Simulation summary

Calculations on a neutral Te vacancy in trigonal Te (P3121) (27-atom cell, from the pure elements) with PBE+D3 (remark: doubtful: the k-mesh, or the interpolation on it, may be too coarse) yield a formation energy of 0.8 eV. In the lab, Te (P3121) shows a vacancy formation energy of 0.8 eV (single crystal, approximate, from quenched-in acceptor concentration attributed to vacancies, quenching). Calculations on a 2D sheet of InGaSe₂ (indium gallium selenide) (P3m1, #156) (layer number N = 1) with PBE+D3(BJ) yield a cleaving energy of 0.3 J/m².